Computed values

Calculations on the reaction H2* → 2 H* on Ru(0001) precovered with 2.5 (MeCp) per nm² (1.59 nm² cell) with optB88-vdW//rev-vdW-DF2 (remark: the same calculation in rev-vdW-DF2 missed its lab check on clean surfaces' barriers; the clean surface's cell may differ in width) yield an energy of the transition state less that on the clean surface, both relative to the gas of 0.13 eV.
With HSE06 on r²SCAN geometries, we obtain for an O atom (bonded to 2 Ga and 2 Zn; 3.75 Å from the defect) at interstitial H (charge -1; as a hydroxyl; nearest metals Ga at 2.5 Å, Ga at 2.7 Å, Ga at 3.1 Å, Ga at 3.3 Å and Ga at 3.3 Å) in amorphous gallium zinc oxide with an atomic Ga:Zn ratio of 2:1 (remark: such values missed their lab check; a learned potential made the glass; metals trap two of the electrons; includes a lasting rearrangement of the glass) a quadrupole coupling C_Q of ¹⁷O of -3.26 MHz.
Calculations on a single Fe adatom at a close-packed step of Rh(100) with transition-state theory on PBEsol (remark: the same calculation in r2SCAN+rVV10 missed its lab check on barriers) yield a rate per path of hopping on the terrace (25 °C) of 0.00052 s⁻¹, a rate per path of hopping on the terrace (100 °C) of 0.80 s⁻¹, a rate per path of hopping on the terrace (250 °C) of 3400 s⁻¹ and a rate per path of hopping on the terrace (400 °C) of 360000 s⁻¹.
With HSE, we obtain for a complex of a missing nitrogen atom and a lithium-for-aluminum substitution (V(N)–Li(Al)) in aluminum nitride (AlN) (charge 0, spin 1/2, about Cs symmetry, nucleus: Li with 3 N at 1.94 to 1.96 Å, part of the defect, 3.42 Å from the atom with the most spin) a principal ⁷Li hyperfine value (smallest in size) of -1.48 MHz, a principal ⁷Li hyperfine value (middle in size) of -1.54 MHz and a principal ⁷Li hyperfine value (largest in size) of 3.10 MHz.
With transition-state theory on PBEsol with r²SCAN+rVV10's prefactor, we obtain for a single Ni adatom on Mo(110) under 1.5% of biaxial tension (remark: not checked against measurements) a rate per path of hopping in the easiest direction (25 °C) of 45000 s⁻¹, a rate per path of hopping in the easiest direction (100 °C) of 1.4e+06 s⁻¹, a rate per path of hopping in the easiest direction (250 °C) of 7.2e+07 s⁻¹ and a rate per path of hopping in the easiest direction (400 °C) of 6.4e+08 s⁻¹.
Calculations on an O atom (bonded to 1 Ga and 2 Zn at 1.83 to 1.93 Å) in amorphous In-Ga-Zn oxide (In:Ga:Zn = 1:1:4) (defect-free, quenched sample 6) with r²SCAN with semicore states (remark: such values missed their lab check; a learned potential made the glass) yield a quadrupole coupling C_Q of ¹⁷O of 3.54 MHz.
Calculations on an antiparallel CdCl2/SnSe2 heterobilayer with AbC BaC stacking (CdCl2 on top) (stacking listed bottom to top, anions in uppercase, layers strained to a common in-plane lattice constant) with rev-vdW-DF2 with spin-orbit coupling (remark: not checked against measurements) yield a valence band maximum relative to the vacuum above (at Γ) of -6.026 eV, a share of the valence band maximum on layer 1 from the bottom of 100 %, a share of the valence band maximum on layer 2 from the bottom of 0.00 %, a conduction band minimum relative to the vacuum above (at M) of -5.392 eV, a share of the conduction band minimum on layer 1 from the bottom of 99 % and a share of the conduction band minimum on layer 2 from the bottom of 1 %.
With r²SCAN+rVV10, we obtain for the etch step (*Si)GeCl3 + HF(g) + H2O(g) → *SiH + GeCl3F(g) + H2O(g) (HF breaking the last Ge-Si back bond, with H2O as the proton's relay) on slab of Si(111) whose top-layer atoms are each capped with one H (in-plane cell area of 1.15 nm²) (remark: its k-points omit Γ, so the gap may be too wide) a lowest unoccupied level of the slab (after the step, with any gaseous product gone, relative to vacuum) of -3.62 eV.
With r²SCAN+rVV10, we obtain for one He atom in silicon-rich amorphous SiN:H network in which H makes up 13% of the atoms (Si52N56H16 cell) (most stable location in one simulation box, center-to-nearest-atom distance in undisturbed glass: 2.52 Å, shortest contact: He···H 2.56 Å) (remark: not checked against measurements; the glass is a bond-switching model) a solution energy (from the free gas, negative if bound) of -0.02 eV and a zero-point correction to the solution energy of 0.02 eV.
Calculations on gaseous HOCH2CH2OH (name: ethylene glycol) with binary-encounter-Bethe (BEB) theory on G0W0 levels//ωB97X-D3(BJ) (remark: not checked against measurements) yield a total electron-impact ionization cross section at 12 eV of 0.132 Å², a total electron-impact ionization cross section at 15 eV of 0.809 Å², a total electron-impact ionization cross section at 20 eV of 2.58 Å², a total electron-impact ionization cross section at 30 eV of 5.59 Å², a total electron-impact ionization cross section at 50 eV of 8.44 Å² and a total electron-impact ionization cross section at 70 eV of 9.30 Å².
With optB88-vdW on rev-vdW-DF2 geometries, we obtain for an ordered monolayer of the thiol C12H26S (R-SH → RS* + H*, R = dodecyl, H* on a surface anion) on bare tetragonal SrTiO3(001), TiO2-ended (molecular coverage 3.3 nm⁻², 1 per periodic cell) (remark: not checked against measurements) a reaction energy per molecule (from the uncoated surface and the gas, negative if favourable) of -2.36 eV.
Calculations on an F atom (bonded to C, and to Hf of the surface; F-C 1.48 Å, F-surface Hf 2.35 Å) of intact adsorbed hexafluorobutadiene on clean monoclinic HfO2(001) surface (surface coverage 0.95 nm⁻²) with r²SCAN on r²SCAN+rVV10 geometries (remark: the surface is metastable, as it has a lower form; at best metastable, as a reacted form is lower; a bond of the surface opens) yield a Bader charge of F (ground state) of -0.65 e, a Bader charge of F (with the core hole, counting its charge) of 0.03 e and an adsorbate's gain of Bader electrons with the core hole (which overstates the charge transfer) of 0.23.